Simulation summary

Calculations on the recoil ejection of Hf from the surface of initially bare monoclinic HfO2(-111), then modified (O replaced by 2 Br: 3.1 per nm²) (kick along the outward normal to the Hf atom, which has 5 Hf-O and 2 Hf-Br bonds to the surface and lies 2.43 Å below the highest atom, 1.31 nm² cell at 0 K, one trajectory after a recoil of 18.24 eV, the departing fragment being the kicked atoms with any ligands that hung on them, less any that have broken away) with r²SCAN molecular dynamics (remark: may be off, as the trajectory didn't conserve energy well) yield a height of the departing fragment above its starting position at 13.35 fs of 0.58 Å, a height of the departing fragment above its starting position at 24.68 fs of 1.02 Å, a height of the departing fragment above its starting position at 40.73 fs of 1.55 Å, a height of the departing fragment above its starting position at 58.73 fs of 2.02 Å, a height of the departing fragment above its starting position at 85.73 fs of 2.54 Å and a height of the departing fragment above its starting position at 121.73 fs of 3.03 Å. Calculations on the recoil ejection of Al from the surface of pristine Al(110) after an uptake of 6.7 Cl atoms nm⁻² (kick along the outward normal to the Al atom, which has 7 Al-Al and 2 Al-Cl bonds to the surface and lies 2.08 Å below the highest atom, 0.90 nm² cell at 0 K, one trajectory after a recoil of 8.192 eV, the departing fragment being the kicked atoms with any ligands that hung on them, less any that have broken away) with r²SCAN molecular dynamics yield a height of the departing fragment above its starting position at 7.15 fs of 0.54 Å, a height of the departing fragment above its starting position at 15.41 fs of 1.07 Å, a height of the departing fragment above its starting position at 28.81 fs of 1.57 Å, a height of the departing fragment above its starting position at 56.86 fs of 2.03 Å, a height of the departing fragment above its starting position at 92.4 fs of 2.56 Å and a height of the departing fragment above its starting position at 119.67 fs of 3.07 Å.